1. Ru in P63/mmc, No. 194, randomly placed Pt atoms on Ru sites, defect-to-lattice-site ratio 12.0:100: GGA-PBEsol DOS at EF 0.78 states/(eV atom)
2. TiSi2 in Fddd, free-standing 0.87 nm thick (111) film, with a the shortest axis and c the longest, 14 atomic layers, both faces Si-terminated and cut 0.28 Å above the next Si layer, with 4.4 Cl atoms/nm² adsorbed in an ordered layer on the top face: RPBE on rescaled r²SCAN geometries DOS at EF per conductor atom 0.469 states/(eV atom)